Calculations on perovskite (SrTiO3)_8 containing 4 substitutional Ba at Sr positions (one quasi-random cell, (111) film clamped to the lattice of SrRuO3, space group Cc, pseudocubic axes a ≤ b ≤ c, single domain at 0 K and fixed strain) with r2SCAN+rVV10 with PBEsol's Born charges and ε∞ (remark: this method missed its lab check; for one orientation of the dopants; seems to include a switch that may be irreversible; the cell is polar, so this may be a frozen ferroelectric's response; r2SCAN+rVV10 missed a lab check of how strain shifts anatase's soft mode; omits the quantum motion that keeps real SrTiO3 non-polar) yield an out-of-plane polarization change ΔP⊥ under a field of 1 MV/cm applied in the softer sense of 56.36 μC/cm2 and a dielectric energy storage density under 1 MV/cm perpendicular to the film for the softer field sign of 2.66 J/cm³.